Relaxed structures from a DFT study of the reaction HI* → H* + I* on Co/Si-terminated CoSi(100) precovered with 6.0 I per nm²

They can include metastable forms and reference structures, such as a clean host or a free molecule. Learned potentials proposed many of the starting structures, and made any amorphous part.

A slab (Co48I7Si48), relaxed in rev-vdW-DF2 with the first 48 atoms held:
103
Lattice="12.4992 0 0 -3.1248 9.3744 0 0 0 25" pbc="T T F"
Co 0 2.219 6
Co 6.25 2.219 6
Co 3.125 5.344 6
Co 9.374 5.344 6
Co 0 8.469 6
Co 6.25 8.469 6
Si 0.983 0 6.055
Si 7.232 0 6.055
Si 4.107 3.125 6.055
Si 10.357 3.125 6.055
Si 0.983 6.25 6.055
Si 7.232 6.25 6.055
Si 4.687 0.58 6.874
Si 10.937 0.58 6.874
Co 2.468 1.562 6.929
Co 8.718 1.562 6.929
Si 1.562 3.704 6.874
Si 7.812 3.704 6.874
Co -0.657 4.687 6.929
Co 5.593 4.687 6.929
Si -1.562 6.829 6.874
Si 4.687 6.829 6.874
Co 2.468 7.812 6.929
Co 8.718 7.812 6.929
Co 4.687 2.468 8.21
Co 10.937 2.468 8.21
Co 1.562 5.593 8.21
Co 7.812 5.593 8.21
Co -1.562 8.718 8.21
Co 4.687 8.718 8.21
Si 0.58 1.562 8.264
Si 6.829 1.562 8.264
Si 3.704 4.687 8.264
Si 9.954 4.687 8.264
Si 0.58 7.812 8.264
Si 6.829 7.812 8.264
Co 5.344 0 9.139
Co 11.594 0 9.139
Si 3.125 0.983 9.084
Si 9.374 0.983 9.084
Co 2.219 3.125 9.139
Co 8.469 3.125 9.139
Si 0 4.107 9.084
Si 6.25 4.107 9.084
Co -0.906 6.25 9.139
Co 5.344 6.25 9.139
Si 3.125 7.232 9.084
Si 9.374 7.232 9.084
Co 0.01 2.206 10.434
Co 6.27 2.21 10.409
Co 3.139 5.347 10.413
Co 9.393 5.348 10.422
Co -0.005 8.466 10.448
Co 6.273 8.473 10.421
Si 4.116 3.123 10.466
Si 10.365 3.117 10.477
Si 0.986 6.25 10.484
Si 7.238 6.256 10.471
Si -2.139 9.363 10.518
Si 4.119 9.367 10.473
Si 4.707 0.564 11.307
Co 8.729 1.538 11.319
Si 1.578 3.691 11.306
Si 7.81 3.672 11.303
Co -0.636 4.657 11.329
Co 5.592 4.678 11.305
Si -1.55 6.824 11.325
Si 4.702 6.808 11.311
Co 2.483 7.812 11.325
Co 8.729 7.814 11.342
Si 10.947 0.543 11.354
Co 2.478 1.547 11.355
Co 10.956 2.447 12.598
Co 4.755 2.487 12.568
Co 1.599 5.597 12.59
Co 7.812 5.568 12.563
Co 4.734 8.71 12.584
Co -1.496 8.738 12.734
Si 6.835 1.497 12.799
Si 0.556 1.579 12.78
Si 3.71 4.644 12.773
Si 9.946 4.6 12.769
Si 0.612 7.734 12.799
Si 6.847 7.754 12.823
Si 9.396 7.04 13.42
Si 9.401 0.932 13.525
Si 3.272 0.976 13.474
Co 2.238 3.037 13.512
Co 8.451 3.006 13.456
Si 0.092 4.032 13.527
Si 6.323 4.033 13.514
Co -0.955 6.139 13.454
Co 5.337 6.121 13.492
Si 3.205 7.152 13.496
Co 2.212 9.248 13.529
Co 8.509 9.212 13.687
I -1.853 9.04 15.352
I -0.78 5.096 15.842
I 10.213 0.144 15.899
I 7.663 3.371 15.853
I 4.674 6.32 15.905
I 5.144 0.031 16.006
I 2.616 3.226 15.958
